compound  space group  theory  result
Al2GaAs2Sb  No. 44  PET-OMAD-S (machine-learned potential)  shear modulus (Hill average) 34.49 GPa; Young's modulus (Hill average) 86.83 GPa; Poisson's ratio (Hill average) 0.259; Vickers hardness (empirical estimate) 5.208 GPa; longitudinal speed of sound in a polycrystal 4.890 km/s; transverse speed of sound in a polycrystal 2.790 km/s
Sc2Sr3O6  No. 139  SevenNet-0 (machine-learned potential)  shear modulus (Hill average) 47.11 GPa; Young's modulus (Hill average) 122.6 GPa; elastic constant C11 147.6 GPa; elastic constant C12 102.4 GPa; elastic constant C13 60.45 GPa; elastic constant C33 184.1 GPa
CoPd7  No. 225  EAM (force field)  shear modulus (Hill average) 57.01 GPa; Young's modulus (Hill average) 156.3 GPa; elastic constant C11 245.9 GPa; elastic constant C12 179.8 GPa; elastic constant C44 82.13 GPa; Poisson's ratio (Hill average) 0.371
BiSrNa  No. 216  DFT (PBEsol)  shear modulus (Hill average) 12.44 GPa; Young's modulus (Hill average) 31.73 GPa; elastic constant C11 42.10 GPa; elastic constant C12 14.26 GPa; elastic constant C44 11.54 GPa
Zn5MgS4Te2  No. 8  PET-MAD-S 1.6 (machine-learned potential)  shear modulus (Hill average) 27.59 GPa; Young's modulus (Hill average) 71.91 GPa; Poisson's ratio (Hill average) 0.303; longitudinal speed of sound in a polycrystal 4.696 km/s; transverse speed of sound in a polycrystal 2.496 km/s; elastic Debye temperature 292.2 K
ZrGeO4  I-4m2  PET-OMat-S+D3(BJ) (machine-learned potential)  shear modulus (Hill average) 49.67 GPa; Young's modulus (Hill average) 136.1 GPa; elastic constant C11 293.9 GPa; elastic constant C12 102.8 GPa; elastic constant C13 134.8 GPa; elastic constant C33 236.8 GPa
SnSrLa2O6  No. 148  PET-OMAD-S (machine-learned potential)  shear modulus (Hill average) 36.38 GPa; Young's modulus (Hill average) 92.36 GPa; elastic constant C11 139.2 GPa; elastic constant C12 60.80 GPa; elastic constant C13 28.20 GPa; elastic constant C33 103.6 GPa
AlGaCu  No. 129  PET-MAD-S 1.6 (machine-learned potential)  shear modulus (Hill average) 52.14 GPa; Young's modulus (Hill average) 132.1 GPa; elastic constant C11 172.1 GPa; elastic constant C12 41.83 GPa; elastic constant C13 69.31 GPa; elastic constant C33 143.8 GPa
Al2BeSiN4  No. 121  DFT (PBEsol)  shear modulus (Hill average) 136.7 GPa; Young's modulus (Hill average) 337.3 GPa; elastic constant C11 312.0 GPa; elastic constant C12 154.0 GPa; elastic constant C13 158.1 GPa
CuRuZrSc  No. 99  MACE-MPA-0 (machine-learned potential)  shear modulus (Hill average) 47.91 GPa; Young's modulus (Hill average) 126.2 GPa; elastic constant C11 196.9 GPa; elastic constant C12 74.22 GPa; elastic constant C13 83.24 GPa; elastic constant C33 163.7 GPa
AgCdScSe3  Cm  DFT (PBEsol)  shear modulus (Hill average) 8.50 GPa; Young's modulus (Hill average) 24.21 GPa; Poisson's ratio (Hill average) 0.425; longitudinal speed of sound in a polycrystal 3.560 km/s; transverse speed of sound in a polycrystal 1.288 km/s
Sn2TiC3  No. 186  PET-MAD-S 1.6+D3(BJ) (machine-learned potential)  shear modulus (Hill average) 70.88 GPa; Young's modulus (Hill average) 183.4 GPa; elastic constant C11 263.3 GPa; elastic constant C12 111.2 GPa; elastic constant C13 79.99 GPa; elastic constant C33 265.5 GPa
Zr2NS  No. 194  MACE-MPA-0 (machine-learned potential)  shear modulus (Hill average) 94.10 GPa; Young's modulus (Hill average) 236.3 GPa; elastic constant C11 266.4 GPa; elastic constant C12 93.61 GPa; elastic constant C13 105.7 GPa; elastic constant C33 315.5 GPa
Ti3Co2Ag3  P-62m  EAM (force field)  shear modulus (Hill average) 37.90 GPa; Young's modulus (Hill average) 102.8 GPa; elastic constant C11 160.6 GPa; elastic constant C12 95.93 GPa; elastic constant C13 93.72 GPa; elastic constant C33 181.3 GPa
Li3PSe4  No. 215  SevenNet-0 (machine-learned potential)  shear modulus (Hill average) 3.32 GPa; Young's modulus (Hill average) 8.67 GPa; elastic constant C11 15.56 GPa; elastic constant C12 3.46 GPa; elastic constant C44 2.17 GPa; Poisson's ratio (Hill average) 0.307
Ga7As6Sb  I-4m2  DFT (PBEsol)  shear modulus (Hill average) 40.68 GPa; Young's modulus (Hill average) 101.2 GPa; elastic constant C11 127.8 GPa; elastic constant C12 23.05 GPa; elastic constant C13 47.07 GPa
BaSeBr  Immm  SevenNet-0 (machine-learned potential)  shear modulus (Hill average) 6.88 GPa; Young's modulus (Hill average) 18.73 GPa; Poisson's ratio (Hill average) 0.361; longitudinal speed of sound in a polycrystal 2.691 km/s; transverse speed of sound in a polycrystal 1.255 km/s; elastic Debye temperature 125.7 K
TiOsTe  F-43m  PET-OMAD-S (machine-learned potential)  shear modulus (Hill average) 33.31 GPa; Young's modulus (Hill average) 94.26 GPa; elastic constant C11 231.8 GPa; elastic constant C12 161.5 GPa; elastic constant C44 32.14 GPa; Poisson's ratio (Hill average) 0.415
In4As3P  No. 221  PET-OMAD-S (machine-learned potential)  shear modulus (Hill average) 27.92 GPa; Young's modulus (Hill average) 73.53 GPa; highest zone-centre vibration of the computed cell 190.8 cm⁻¹; energy of mixing from InP and InAs in the Fm-3m structure 10.11 meV/atom; Poisson's ratio (Hill average) 0.317; longitudinal speed of sound in a polycrystal 3.936 km/s
IrPt3  Pmmm  PET-OMAD-S (machine-learned potential)  shear modulus (Hill average) 97.53 GPa; Young's modulus (Hill average) 263.4 GPa; Poisson's ratio (Hill average) 0.350; longitudinal speed of sound in a polycrystal 4.401 km/s; transverse speed of sound in a polycrystal 2.112 km/s; elastic Debye temperature 288.2 K
SnLuSbO6  No. 149  SevenNet-0 (machine-learned potential)  shear modulus (Hill average) 65.53 GPa; Young's modulus (Hill average) 169.5 GPa; elastic constant C11 262.5 GPa; elastic constant C12 126.2 GPa; elastic constant C13 91.90 GPa; elastic constant C33 150.1 GPa
Ba2CN2Br2  No. 12  PET-MAD-S 1.6+D3(BJ) (machine-learned potential)  shear modulus (Hill average) 11.72 GPa; Young's modulus (Hill average) 31.73 GPa; Poisson's ratio (Hill average) 0.353; longitudinal speed of sound in a polycrystal 3.478 km/s; transverse speed of sound in a polycrystal 1.656 km/s; elastic Debye temperature 186.4 K
Al4N3P  No. 156  PET-OMat-S (machine-learned potential)  shear modulus (Hill average) 79.71 GPa; Young's modulus (Hill average) 201.5 GPa; elastic constant C11 239.4 GPa; elastic constant C12 77.36 GPa; elastic constant C13 91.43 GPa; elastic constant C33 288.2 GPa
MgAgScTe3  Cm  PET-OMat-S (machine-learned potential)  shear modulus (Hill average) 5.64 GPa; Young's modulus (Hill average) 16.02 GPa; Poisson's ratio (Hill average) 0.421; longitudinal speed of sound in a polycrystal 3.042 km/s; transverse speed of sound in a polycrystal 1.123 km/s; elastic Debye temperature 116.4 K